Computed values

When a neutral vacant indium site ($\mathrm{Va_{In}}$) (11-fold site) in CuIn$_{2}$ in I4$_{1}$/acd (Cu-rich environment, 24 atoms per supercell) is calculated with r2SCAN+D3(BJ), the defect formation energy is 1.2 eV. We ran HSE06 on a neutral Te-on-Se antisite in a sheet of Te2As2Se (60-atom cell, from the pure elements) (remark: doubtful: it includes the strain energy of another functional's geometry) and found that its defect formation energy is 0.4 eV. When a neutral vacant lead site ($\mathrm{Va_{Pb}}$) in monoclinic PbSeO$_{4}$ (supercell size: 24 atoms, reference: pure elements) is calculated with r²SCAN, the defect formation energy is 7.0 eV. When a neutral Cu-on-As antisite (next to 3 Ca and 6 Cu) in CaCuAs in P31m (27-atom cell, from the pure elements) is calculated with LDA (remark: doubtful: it includes the strain energy of another functional's geometry), the defect formation energy is 2.2 eV. We ran r2SCAN-L on a neutral vacant tin site ($\mathrm{Va_{Sn}}$) in ZrSnTe$_{4}$ in Imma (supercell size: 24 atoms, reference: pure elements) (remark: doubtful: it includes the strain energy of another functional's geometry) and found that its defect formation energy is 1.8 eV. When a neutral vacant vanadium site ($\mathrm{Va_{V}}$) in ScV$_{4}$Al$_{8}$ in I4/mmm (supercell size: 26 atoms, reference: pure elements) is calculated with WC (remark: doubtful: it includes the strain energy of another functional's geometry), the defect formation energy is 1.9 eV. When a neutral Ga interstitial in Ti3GaC in Pm-3m (40-atom cell, from the pure elements) is calculated with PBEsol, the defect formation energy is 3.8 eV. When a neutral Cu vacancy in Ir3Cu in C2/m (36-atom cell, Ir-rich) is calculated with PBEsol, the defect formation energy is 1.8 eV. When a neutral vacant indium site ($\mathrm{Va_{In}}$) in Sc$_{4}$Ru$_{3}$In in P4/mmm (supercell size: 32 atoms, reference: pure elements) is calculated with vdW-DF3-opt1 (remark: doubtful: it includes the strain energy of another functional's geometry), the defect formation energy is 1.5 eV. We ran LDA on a neutral interstitial argon atom ($\mathrm{Ar_{i}}$) in In$_{4}$AlPAs$_{4}$ in Cm (supercell size: 30 atoms, reference: pure elements) (remark: doubtful: it includes the strain energy of another functional's geometry) and found that its defect formation energy is 2.6 eV. When a neutral vacant platinum site ($\mathrm{Va_{Pt}}$) in Zr$_{2}$PtGa$_{3}$ in P6$_{3}$/mmc (supercell size: 36 atoms, reference: pure elements) is calculated with optB88-vdW (remark: doubtful: it includes the strain energy of another functional's geometry), the defect formation energy is 2.5 eV. We ran PBEsol on a neutral vacant ruthenium site ($\mathrm{Va_{Ru}}$) (next to 4 Al, 3 Ta and 1 Ti) in Ti$_{2}$TaRu$_{6}$Al$_{3}$ in P$\bar{3}$m1 (supercell size: 36 atoms, reference: pure elements) and found that its defect formation energy is 2.5 eV. When a neutral sulfur-on-tellurium antisite ($\mathrm{S_{Te}}$) in Hf$_{3}$S$_{3}$Se$_{2}$Te in P3m1 (supercell size: 36 atoms, reference: pure elements) is calculated with rVV10, the defect formation energy is -1.5 eV. We ran PBEsol on the neutral niobium self-interstitial ($\mathrm{Nb_{i}}$) in Nb$_{5}$Ga$_{2}$Sb in I4/mcm (supercell size: 32 atoms, reference: pure elements) and found that its defect formation energy is 4.8 eV. When the neutral potassium self-interstitial ($\mathrm{K_{i}}$) in Rb$_{2}$KTeH in P4/mmm (supercell size: 40 atoms, reference: pure elements) is calculated with PET-OMat-S (machine-learned potential), the defect formation energy is 1.6 eV. We ran PBEsol on a neutral vacant sulfur site ($\mathrm{Va_{S}}$) (site 2 of 2) in Cd$_{5}$S$_{3}$Se$_{2}$ in C2 (supercell size: 30 atoms, reference: pure elements) and found that its defect formation energy is 2.7 eV.